Calculated properties

Q: What does DFT-r2SCAN give for V_O + F near the interface of a-Hf<sub>0.5</sub>Zr<sub>0.5</sub>O<sub>2</sub> on a-SiO<sub>2</sub> (d<sub>int</sub> = 1.2 Å (in a-Hf<sub>0.5</sub>Zr<sub>0.5</sub>O<sub>2</sub>, from interface #1)) (remark: one site in one model; shallow levels aren't counted)?
A: The stable charge state across the a-Hf<sub>0.5</sub>Zr<sub>0.5</sub>O<sub>2</sub> band gap is 1 e.